Computed values

compound  space group  system  method  result
hexagonal strontium calcium nickel silicide Sr2CaNiSi  No. 187  wavelength: 633, thickness: 10  DFT (PBEsol)  CIELAB yellow-blue coordinate b* 10; C* value in CIELAB colour space 10; solar absorption efficiency of a flat surface 38 %; T_vis (daylight, 10 nm thick film) 56 %; energy width of the hyperbolic regime 0.00 eV; variation of reflectance R with polarisation at 633 nm 36 points
orthorhombic HfZr intermetallic  No. 62  -  r2SCAN meta-GGA  ΔE_f 0.0 eV per atom
rhombohedral Pt2TeSe  No. 160  -  r2SCAN+rVV10  calculated density 11.67 g/cm³; energy above the lowest-energy combination of other phases 53 meV/atom; E_coh 4.69 eV per atom; density of states at the Fermi energy 0.48 per eV per atom
cubic NaAcRh4 intermetallic  No. 216  -  isotropic Eliashberg theory in PBEsol  isotropic Eliashberg T_c 19.7 K